TiPt2SSe5 (P3m1)
functional: DFT (LDA)
density of states within about 0.2 eV of the Fermi energy: 0.200 states/eV per atom

Ta6FeAlGa (P-6)
functional: optB86b-vdW
density of states within about 0.2 eV of the Fermi energy: 0.603 states/eV per atom

Sc5GeTe4 (I4/m)
functional: DFT-PBEsol
density of states within about 0.2 eV of the Fermi energy: 0.614 states/eV per atom

Pd3Au3In2 (Pmmm)
functional: TASK
remark: doubtful: the k-mesh, or the interpolation on it, may be too coarse
density of states within about 0.2 eV of the Fermi energy: 0.336 states/eV per atom